crystal	space group	case	method	remark	result	experiment
SnSi37	R3	start: r²SCAN	GW (G₀W₀@r2SCAN)	-	theoretical energy gap 1.3 eV	-
BaPd2Si	Cmcm	(001) surface	r²SCAN	-	work function 3.1 eV	-
monoclinic La$_2$C$_2$Te	C2/m	element: C	r²SCAN	-	mean screening shift of the C 1s core level -1.24 eV	-
Nb6Mo3O18(SeO3)4(SeO4)2	C2	(001) surface	HSE06, as a correction to r2SCAN+rVV10	-	HSE06 ionisation potential (IP) 9.86 eV	-
monoclinic Ag$_3$RhBr$_6$ (silver rhodium bromide)	P2$_1$/c	-	r²SCAN	-	theoretical energy gap 1.1 eV	-
⅔ CF3 + ⅓ As on Ge(111)	-	-	PBEsol	counted from the hydrogen-terminated face	surface stress increment 0.429 N/m	-
cubic intermetallic AuBe	Pm$\bar{3}$m	-	r²SCAN	-	density ρ 13.38 g/cm3; E$_{hull}$ (compound itself excluded from the hull) 33 meV atom⁻¹; atomization energy per atom 3.71 eV/atom; DOS at the Fermi level 0.22 per eV per atom	-
tetragonal BaCaSb (barium calcium antimonide)	I4/mmm	-	r2SCAN+rVV10	-	net magnetic moment μ 0.0 μ_B/atom	-
monoclinic Tl$_2$C$_2$O$_5$	C2/c	-	evGW0	-	theoretical energy gap 5.5 eV	-
monoclinic Sr$_6$Ni$_4$Ga$_2$O$_{17}$ (strontium nickel gallium oxide)	C2	-	PET-MAD corrected by r2SCAN+U, by classical dynamics	-	O diffusion activation energy E$_a$ (2% of O sites vacant, MD with a DFT-corrected MLIP) 1.07 eV	-
orthorhombic Tm$_2$TeS$_2$	Immm	-	HSE06	4f levels left out	theoretical energy gap 2.4 eV	-
Ba2VN3	Cmce	-	r²SCAN	-	elongation of the crystal's equilibrium form 1.26; Wulff shape flatness 1.52; fraction of the Wulff shape covered by the predominant {hkl} family 46 %; area-weighted mean surface energy from the Wulff construction 0.72 J m-2; ΔE$_f$ (5 nm particle) -1.177 eV/atom; sphericity Ψ of the equilibrium particle shape 0.82	-
Bi2O2S	Pnnm	-	HSE06	-	theoretical smallest valence-to-conduction band separation at the same k-point 1.99 eV	-
arsenic-doped ZnTe containing 5 mol% MgTe, with a dopant concentration of 10^18 cm⁻³, after growth in 10^−1 bar of hydrogen at 500 °C and anion share 0 followed by annealing at 450 °C	-	-	VASP (PBEsol)	an upper limit	decimal logarithm of the compensation charge density in cm⁻³ 12	-
rhombohedral LiClO$_3$	R$\bar{3}$	(0001) surface	r2SCAN+rVV10	-	semilocal IP 6.50 eV; EA (semi-local DFT) 1.27 eV	-
orthorhombic intermetallic NpAl$_4$	Imma	-	r²SCAN	-	formation energy from the elements -0.3 eV/atom	-
cubic intermetallic V$_2$ReTc	Fm$\bar{3}$m	(110) surface	r2SCAN+rVV10	-	surface energy per unit area 3.7 J m-2	-
orthorhombic Sn$_2$TeO$_7$	C222$_1$	-	r²SCAN	-	net magnetic moment μ 0.0 μ_B/atom	-
La8Co3Ga5O24	R-3	-	r2SCAN+U	-	net magnetic moment μ 0.0 μ_B/atom	-
NbC on nitride planes Al·Al·Al·Al·Al·Al·Al·Al·Al·Al·Ga on GaN at −0.2% strain, In in channel plane 4	-	-	our DFT code (PBE)	planes in order from the GaN	2DEG density 15.7 10¹²/cm²; avg. barrier height 2.10 eV; lowest buckling distance among the nitride planes 0.58 Å; depth of the electron gas 8.00 Å; subband level spacing ΔE$_{sub}$ 1.01 eV	-
GaAs, doped with 10^20.7 cm⁻³ Zn and 10^17.6 cm⁻³ S, grown at 1000 °C with anion share 0.48	-	-	our DFT code (r2SCAN)	-	log₁₀ of the free-hole density n$_h$ in cm⁻³ 20.70; log10 of the solubility limit in cm⁻³ 20.75	-
chalcopyrite AgGaS2	I-42d	-	HSE06+D3	-	theoretical smallest valence-to-conduction band separation at the same k-point 2.36 eV; density ρ 4.81 g/cm3; E$_{hull}$ (compound itself excluded from the hull) -72 meV atom⁻¹	band gap 2.75 eV (chalcopyrite), density 4.72 g/cm³ (chalcopyrite, X-ray)
hexagonal AsSeI	P6$_3$mc	-	vdW-DF3-opt2	-	density ρ 5.43 g/cm3; E$_{hull}$ (compound itself excluded from the hull) 20 meV atom⁻¹	-
tetragonal CsRu$_2$As$_2$ (cesium ruthenium arsenide)	I4/mmm	(001) surface	r2SCAN+rVV10	-	work function 1.2 eV	-
Al/Si(110)	-	-	PBEsol	-	separation work 2.37 J m-2; index of interface behaviour S 0.10	-
hexagonal Be	P6$_3$/mmc	-	r²SCAN	-	net magnetic moment μ 0.0 μ_B/atom	-
KSc2F7	Cmmm	-	r²SCAN	-	density ρ 3.12 g/cm3; E$_{hull}$ (compound itself excluded from the hull) -23 meV atom⁻¹; atomization energy per atom 5.57 eV/atom	-
Ta Σ5(210) GB + Si	-	-	our DFT code (PBE)	-	average segregation energy -2.03 eV per solute; embrittling potency -0.513 eV per solute; E$_{seg}$ (weakest-bound solute) -2.03 eV; expansion normal to the grain boundary 0.632 Å	-
triclinic TlZn$_{26}$S$_{26}$F	P1	-	r²SCAN	-	formation energy from the elements -1.0 eV/atom	-
MoTe2, doped with 10^15.8 cm⁻³ Sb, grown at 800 °C with anion share 0.4	-	-	VASP (PBEsol)	an upper limit	decimal logarithm of the compensation charge density in cm⁻³ 12	-
ThGeO4	I41/amd	-	r²SCAN	-	net magnetic moment μ 0.0 μ_B/atom	-
rhombohedral B$_2$SeS	R$\bar{3}$m	-	r2SCAN+D4	-	density ρ 3.66 g/cm3; E$_{hull}$ (compound itself excluded from the hull) 33 meV atom⁻¹	-